Task: estimate the LDA on r2SCAN+rVV10 geometries result for free-standing wz-ZnO(11-20) (bulk space group P6_3mc, thickness of 10 cation layers) (HCl uptake: 1 per 29 Å² per face) (remark: not checked against measurements; sensitive to the arrangement of H).
Answer: abs. face-to-face vacuum-level offset 0.00 eV

Q: What does r2SCAN+rVV10 give for a freestanding ZrO₂ membrane with (010) faces and 6 cation layers, derived from the monoclinic P21/c polymorph (HF uptake: 1 per 27 Å² per face) (remark: not checked against measurements; sensitive to the arrangement of H)?
A: The abs. face-to-face vacuum-level offset is 0.00 eV and the ionisation potential shift relative to the clean slab (measured from the bulk valence band maximum, averaged over the two faces) is -0.25 eV.

Q: What does r2SCAN+rVV10 give for a polar o-phase (Pca21) HfO₂ (010) film with 6 layers of metal ions and vacuum on both sides (polar axis ∥ c, 2 O removed and 2 NH put in instead at each surface of a 26 Å² cell) (remark: not checked against measurements; sensitive to the arrangement of H)?
A: The abs. face-to-face vacuum-level offset is 0.01 eV and the ionisation potential shift relative to the clean slab (measured from the bulk valence band maximum, averaged over the two faces) is -1.88 eV.

Task: estimate the r2SCAN on r2SCAN+rVV10 geometries result for a free-standing (210) film of 16 cation layers cut from rock salt (Fm-3m) MgO (2×1 cell, with 2 H2O taken up on each face per 39 Å² cell) (remark: not checked against measurements; sensitive to the arrangement of H).
Answer: abs. face-to-face vacuum-level offset 0.01 eV

Task: estimate the PBEsol on r2SCAN+rVV10 geometries result for a free-standing fluorite (Fm-3m) CeO₂(111) slab with 5 cation layers (H₂O uptake: 7 per 51 Å² per face) (remark: not checked against measurements; some molecules are loosely bound and turn easily; sensitive to the arrangement of H).
Answer: abs. face-to-face vacuum-level offset 0.00 eV

Task: estimate the LDA on r2SCAN+rVV10 geometries result for a free-standing (001) film of 6 cation layers cut from θ (C2/m) Al2O3 (indexed on a 11.8 × 2.9 × 5.6 Å cell, 2×1 cell, with 2 NH3 taken up on each face per 34 Å² cell) (remark: not checked against measurements; sensitive to the arrangement of H).
Answer: abs. face-to-face vacuum-level offset 0.00 eV

Q: What does r2SCAN on r2SCAN+rVV10 geometries give for a free-standing β-Ga₂O₃ (-201) slab (C2/m phase) with 6 cation layers (2×1 slab with NH₃ adsorbed on both sides, 1 per 45 Å² on each, indexed to a 12.2 × 3.0 × 5.8 Å cell) (remark: not checked against measurements; sensitive to the arrangement of H)?
A: The abs. face-to-face vacuum-level offset is 0.04 eV.

Q: What does PBEsol on r2SCAN+rVV10 geometries give for a free-standing (110) film of 4 cation layers cut from rutile (P42/mnm) GeO2 (2×1 cell, with 1 H2O taken up on each face per 36 Å² cell) (remark: not checked against measurements; sensitive to the arrangement of H)?
A: The abs. face-to-face vacuum-level offset is 0.00 eV.